## BCl3 adsorbed on α-quartz SiO2(10-10) with 7.6 vicinal silanols per nm², coverage 0.76 per nm², intact
r2SCAN+rVV10 results
E_def(surface): 0.65 eV
E(adsorbate in adsorbed geometry) − E(relaxed free adsorbate): 1.27 eV
interaction energy of adsorbate and substrate frozen in their adsorbed geometries: -2.63 eV
dispersion component of the adsorption energy from the nonlocal correlation functional: -0.33 eV
ΔZPE_ads: 0.03 eV
highest harmonic wavenumber of the adsorbate: 900 cm⁻¹

## monoclinic hafnium oxide, Te replacing O (Te_O), O site (3 × Hf, 2.04–2.14 Å), q = +2
DFT-r2SCAN results
remark: such values missed their lab check
ΔEB(O 1s) w.r.t. perfect bulk (initial-state approx., 1 atom, 2.4 Å from defect center): 1.17 eV
ΔEB(O 1s) w.r.t. perfect bulk (initial-state approx., 1 atom, 2.5 Å from defect center): 0.97 eV
average change in oxygen 1s binding energy from its perfect-crystal value for 2 atoms 2.7 Å from the defect center (initial-state approximation): 0.62 eV
ΔEB(O 1s) w.r.t. perfect bulk (initial-state approx., 1 atom, 2.8 Å from defect center): 0.53 eV
initial-state O 1s ΔBE referenced to the defect-free host (1 atom, distance to defect center 2.9 Å, algebraic minimum over 2 nonequivalent sites at that distance): 0.41 eV
O 1s BE shift vs. defect-free bulk in the initial-state approximation (single atom 2.9 Å from the defect centre, higher-valued of 2 environments at this distance): 0.54 eV